Simulation summary

Crystal & Space group & Method & Remark & Result \\
\hline
ScFeAl & Amm2 & DFT (r2SCAN) & - & shear modulus μ 70 GPa; tensile modulus 170 GPa \\
KMgSb & P4/nmm & G0W0@r2SCAN, before the exciton & - & theoretical G₀W₀ quasiparticle gap (excitonic effects neglected) 2.37 eV \\
Na2Ti3O7 & P21/m & DFT (r2SCAN) & - & shear modulus μ 46 GPa; tensile modulus 121 GPa \\
CaPaF6 & P321 & DFT (r2SCAN) & the magnetic order is undecided & magnetic moment 0.12 Bohr magnetons per atom \\